Computed values

We ran r2SCAN+D3(BJ) on tetragonal BaYSe₂F [#123] (remark: without LO-TO splitting) and found that its highest-frequency Γ mode without LO–TO splitting is 439 cm-1.
When cubic Cs₂NaZnF₆ [#225] (under an applied pressure of 4 GPa) is calculated with HSE (remark: doubtful: the average over energy may be far from the value at the Fermi level itself, and can even change the other way), the mean density of states in a window of roughly ±0.2 eV centred on EF is 0.822 states/eV per atom.
When tetragonal WMoSi₄ [#123] is calculated with SevenNet-0 (machine-learned potential), the mean atomic volume is 13.7 Å^3/atom.
When rhombohedral InGa₂AlO₆ [#148] (biaxially strained by +0.75% in the (0001) plane) is calculated with HSE, the calculated Eg (direct) is 4.434 eV.
We ran PET-OMAD-S (machine-learned potential) on rhombohedral GaAl₄As₃P₂ [#160] and found that its heat of formation is -0.45 eV/atom.
We ran SevenNet-l3i5 (machine-learned potential) on cubic MgLuCu₂ [#225] and found that its K0 is 81 GPa.
When YTi2Mn3 [P4/mmm] (on the lattice of YTi2Ru3) is calculated with mBEEF (remark: doubtful), the total magnetic moment per atom is 1.08 μ_B/atom.
We ran r²SCAN on MgZrRu4 [F-43m] (+2% biaxial strain in the (001) plane) (remark: without LO-TO splitting) and found that its highest-frequency Γ mode without LO–TO splitting is 305 cm-1.
We ran r²SCAN on rhombohedral ScGaO₃ [#167] and found that its heat of formation is -2.80 eV/atom.
When monoclinic wolframite-type CuWO4 [P2/c] (+2% biaxial strain in the (010) plane) is calculated with GGA-PBEsol (remark: not the ground state; doubtful: two programs disagree under PBEsol), the mean density of states in a window of roughly ±0.4 eV centred on EF is 0.286 states/eV per atom, the spin polarisation of the electronic states near the Fermi level is -29.18 % and the direction-averaged in-plane stress σip (positive for tension) is 3.287 GPa.
When orthorhombic PTO [#74] (lattice parameters set to PbHfO₃ values) is calculated with HSE, the average nearest-neighbor distance ⟨dNN⟩ is 2.116 Å and the average distance from the Ti site to its 6 nearest neighbors is 2.066 Å.
We ran GGA-PBEsol on Cu3CdZn2S6 [P3m1] and found that its mean atomic volume is 18.8 Å^3/atom.